With HSE06+D3, we obtain for Ga2Te3 in Cc an atomic volume of 29.6 Å3/atom. Calculations on BaY<sub>2</sub>O<sub>4</sub> in Pnma, no. 62 with DD-RSH-CAM with spin-orbit coupling yield a computed band-gap energy of 6.15 eV. Calculations on Rh2Sn3S3 in R-3 with hybrid DFT (HSE06) yield a computed band-gap energy of 1.00 eV. With r²SCAN+rVV10, we obtain for TlIBr in I4/mmm an atomic volume of 38.2 Å3/atom. With DFT (r2SCAN), we obtain for the (010) surface plane of fergusonite LuNbO<sub>4</sub> in C2/c, no. 15 an ionisation energy of 7.90 eV. With r²SCAN+U, we obtain for Ni<sub>6</sub>O<sub>7</sub> in P-1, no. 2 a calculated density of 6.22 g cm⁻³ and an energy relative to competing phases of 56 meV/atom. Calculations on VAu<sub>5</sub> in C2/m, no. 12 with DFT (r2SCAN) yield a largest atomic magnetic moment of 2.48 Bohr magnetons, a μ_0M_s of 0.00 T, a spin polarization ratio at the Fermi energy (absolute value) of 0.00 % and an E(lowest non-FM order) − E(FM) of -56 meV per magnetic atom. Calculations on Sc<sub>7</sub>C<sub>5</sub> in C2/m, no. 12 with r²SCAN, intrinsic part, bands filled at 300 K yield a SHC for spin along the spin-current direction (r2SCAN) of 5 ħ/e S/cm and a spin Hall conductivity (r2SCAN) of 1 ħ/e S/cm. Calculations on Rh4Zn3Sb in I4/mmm with DFT (r2SCAN) yield a calculated density of 10.73 g cm⁻³, an energy relative to competing phases of -2 meV/atom, a cohesion energy of 4.10 eV per atom and a N(E<sub>F</sub>) of 0.18 per eV per atom. With r²SCAN+U, we obtain for InMoO<sub>4</sub> in Cmmm, no. 65 an atomic volume of 12.1 Å3/atom. With r²SCAN+rVV10, we obtain for Ba2ZnSe3 in Pnma an E<sub>form</sub> of -1.89 eV per atom. Calculations on Hf<sub>3</sub>CuO in Cmcm, no. 63 with DFT (r2SCAN) yield a calculated density of 12.97 g cm⁻³, an energy relative to competing phases of 31 meV/atom, a cohesion energy of 6.37 eV per atom and a N(E<sub>F</sub>) of 0.77 per eV per atom. Calculations on the (11-1) surface plane of Tl<sub>5</sub>Hg<sub>2</sub>Te<sub>5</sub> in C2/m, no. 12 with r²SCAN+rVV10 yield an E<sub>vac</sub> − E<sub>F</sub> of 4.61 eV. With hybrid DFT (HSE06), we obtain for Si<sub>2</sub>BAs in I-42d, no. 122 a computed E<sub>g</sub>^dir of 0.63 eV. In experiments on Ge0.5Si0.5 (alloy, amorphous), the optical gap is 1.45 eV (film, hydrogenated a-Si,Ge:H, about 50 at.% Ge, glow discharge, Tauc plot). Calculations on zinc-blende Ge<sub>0.5</sub>Si<sub>0.5</sub> with DD-r²SCANH with spin-orbit coupling yield a computed band-gap energy of 1.02 eV. Calculations on LiLaF<sub>4</sub> in I4<sub>1</sub>/a, no. 88 with DFT (r2SCAN) yield a shear modulus μ of 26 GPa and a Young modulus of 69 GPa. With r²SCAN+U, we obtain for the (010) surface plane of α-BaCr<sub>2</sub>O<sub>7</sub> (spin polarization neglected) a surface energy of 0.34 J/m2. Calculations on the (100) surface plane of spinel ZnCo<sub>2</sub>O<sub>4</sub> (spin polarization neglected) with DFT (r2SCAN) yield a surface energy of 2.00 J/m2. With evGW0, we obtain for Ba2AuBi in Fm-3m a computed band-gap energy of 1.03 eV. With r²SCAN, from the Fermi surface, we obtain for Ti<sub>3</sub>Pd<sub>2</sub> in P4/mmm, no. 123 an average Drude plasma frequency of 3.43 eV. Calculations on Sc2ZnN in Cmcm with DFT (r2SCAN) yield an E<sub>form</sub> of -1.24 eV per atom. With ensemble Monte Carlo (on r²SCAN's valleys corrected by HSE06), we obtain for Mg<sub>3</sub>Ga<sub>2</sub>Se<sub>6</sub> in C2, no. 5 (bands: hse06, direction: fastest, kelvin: 300, field: 100, length: 50) a peak electron drift velocity of 1.52 10⁷ cm/s, an E-field to attain 90% of max. electron velocity of 49 kV/cm, an electric field at peak electron drift velocity of 68 kV/cm, a relative decrease in electron velocity between the peak-velocity field and twice that field of 24 %, a drift velocity of electrons in an electric field of 100 kV/cm of 1.35 10⁷ cm/s and an average electron energy at 100 kV/cm of 0.359 eV. With TASK, we obtain for TiNb<sub>2</sub>O<sub>6</sub> in Pmn2<sub>1</sub>, no. 31 a computed smallest vertical gap minus fundamental gap at the TASK level of 0.00 eV. With r²SCAN+rVV10, we obtain for the (100) surface plane of KAg<sub>2</sub>SbS<sub>4</sub> in I-42m, no. 121 a surface energy of 0.32 J/m2.